Simulation summary

Task: estimate the MS1 result for GeHf2O8Si (P2/m).
Answer: hole conductivity effective mass (directional harmonic mean) 1.736 m0